single layer of SnS-type SnSiSeTe with Si and Se in the upper sublayer and Sn and Te in the lower sublayer, uniform polarization reversal at fixed lattice, s is the path length over all atoms
functional: r2SCAN+rVV10
remark: not checked against measurements
armchair-direction polar displacement of the metals at reaction coordinate s = 1.87 Å: -0.49 Å
armchair-direction polar displacement of the metals at reaction coordinate s = 2.13 Å: -0.60 Å
armchair-direction polar displacement of the metals at reaction coordinate s = 2.4 Å: -0.67 Å

surface-hydroxylated m-HfO2(-111) (2.3 OH_t and 2.3 OH_br per nm²), Ti atom (bonded to 4 O, and to 2 O of the surface) of intact adsorbed Ti(OiPr)4, coverage 0.57 per nm²
functional: HSE06 ΔSCF on r2SCAN+rVV10 geometries
remark: not checked against measurements; less sure for a transition metal in a compound
core-level Ti 2p3/2 binding-energy shift (relative to Ti bonded to 4 O in gaseous Ti(OiPr)4): 0.33 eV

4H-carborundum [P63mc], nearest-neighbor B_Si–Mg_Si pair, 4H polytype, charge -1, spin 1, on the quasi-cubic site of Si and the quasi-cubic site of Si, about C1 symmetry, nucleus: C with 1 B at 1.78 Å and 3 Si at 1.88 to 1.90 Å, 2.63 Å from the atom with the most spin
functional: HSE06 hybrid DFT
remark: the ground state is unsure
¹³C hyperfine tensor eigenvalue with the smallest absolute value: 24.4 MHz
principal ¹³C hyperfine coupling constant of intermediate magnitude: 24.7 MHz
largest-magnitude principal component of the carbon-13 HFC tensor: 39.1 MHz
core contribution to A_iso(¹³C): -5.01 MHz

hydroxylated (001) face of monoclinic-phase ZrO2 with bridge-bonded OH at an areal density of 7.5 nm⁻², band of the antisymmetric Zr-O stretch of OH bonded to two Zr (2 modes per cell) at the reacting site after the step O-H* + MoO2Cl2 → O-MoO2Cl* + HCl, 1.1 nm² cell
functional: rev-vdW-DF2
remark: the product may have lower forms
mean length of the bonds involved in the stretch: 2.113 Å

α-cristobalite SiO2(101) with 4.9 × 10¹⁴ F atoms per cm², ligand transfer F* + TiBr4 → Br* + TiFBr3, which hands Br to a top Si atom (originally bonded to 3 O and 1 F), 1.63 nm² cell
functional: RPBE//r2SCAN+rVV10
remark: r2SCAN+rVV10 missed its lab check on barriers
barrier height measured from the adsorbed state: 1.65 eV
ΔE_TS (relative to the separated reactants): 1.89 eV
transition-state energy relative to the adsorbed products: 1.26 eV
overall activation barrier including product desorption (maximum energy increase from any state to a subsequent one): 1.89 eV

gaseous MnCp(CO)(SMe2), name: carbonyl(cyclopentadienyl)(dimethyl sulfide)manganese
functional: r2SCAN-D4//ωB97X-D3(BJ)
remark: not checked against measurements; a ground state's spin is unsure; this method's vertical and adiabatic electronic energies are in an impossible order, so at least one is poor
IP_ad: 6.35 eV

tantalum heminitride [P-31m], diffusion of interstitial sulfur, at rest S takes a site of N and pushes that atom out
functional: r2SCAN meta-GGA
remark: not checked against measurements; the lowest interstitial has a host atom off its site, which may take a high barrier to reach; in the undisturbed crystal it would dissolve less, bind to vacancies more strongly and perhaps move faster; reaching this path from the most stable site may cost more
E_m in the (001) plane (w/o ZPE): 1.73 eV
ZPE-corrected diffusion barrier in the (001) plane: 1.70 eV

rutile-structured TiO2 with Ti-site co-substitution of 1 In and 1 Sb per 16-f.u. supercell, lowest arrangement found, stress-free, space group P1, the ideal rutile cell's axes a ≤ b
functional: r2SCAN+rVV10
remark: not checked against measurements; the rutile cell can't hold a distortion that may lower it; functionals disagree on whether it's polar; the cell is polar, so this may be a frozen ferroelectric's response; undoped rutile TiO2 comes out much too soft; includes local shifts around the defects
ionic polarization calculated from formal charges: 7.4 μC/cm²

Si_2Ge≡Ge• dangling bond with added F, near the SiO2/relaxed Si0.75Ge0.25(001) interface, 1.4 Å into the Si0.75Ge0.25 from interface 1
functional: HISS
remark: one site in one model; the site was built around H, so may be tight; a lower structure may be missing; not checked against measurements
defect passivation energy with a reservoir of F2 molecules and a mid-gap Fermi level in Si0.75Ge0.25 (negative for an exothermic reaction): -3.92 eV
energy of passivation by HF with release of 1/2 H2 (exothermic if negative), Fermi level at mid-gap of Si0.75Ge0.25: -0.88 eV

H diffusion into the stepped Rh(211) surface, the most weakly bound atom of an adsorbed layer of 15.5 H atoms/nm² (11 per cell), with the others left on the surface, from its most stable site on the surface to that up to 2.15 Å deep
functional: r2SCAN+rVV10 on rescaled rev-vdW-DF2 geometries
remark: not checked against measurements; the slab may have a lower magnetic state
overall activation energy (no ZPE): 0.74 eV

a-Si:H with C_H = 10 at.% (simulation cell: H12Si108), reaction Si-H + HBr → Si-Br + H2 of one molecule with one Si-H bond, lowest found in a search over such bonds
functional: rev-vdW-DF2 on r2SCAN+rVV10 geometries
remark: barely checked against measurements; a learned potential made the glass; some cells of the glass have a lower form; probably about 0.2 eV too low, to judge by coupled cluster on molecules; the molecule may have easier ways to react; a higher saddle may lie on the way
transition state energy E_TS (referenced to the free gas and pristine glass): -0.07 eV

reaction SiH2I2* → SiHI2* + H* on Si-terminated CoSi2(111) precovered with 1.8 PF3 per nm², 1.12 nm² cell
functional: rev-vdW-DF2
length of the breaking Si-H bond in the transition state: 1.67 Å
magnitude of the TS imaginary frequency with the slab atoms held fixed: 423 cm-1
Q_ads^TS (Bader, net): -0.09 e
ΔE_ZPE‡ for the forward reaction: -0.09 eV